Calculated properties

When the H_i^{0} defect in cubic Pd7Y [Fm-3m] (in the palladium-rich limit, using a cell of 32 atoms) is calculated with optPBE-vdW (remark: doubtful: it includes the strain energy of another functional's geometry), the defect formation energy is 0.0 eV. When orthorhombic As2BaCaCd [Cmc2_1] is calculated with DFT (PBEsol), the calculated max. energy gap near EF is 0.709 eV and the calculated E_gap (HOMO-LUMO) is 0.709 eV.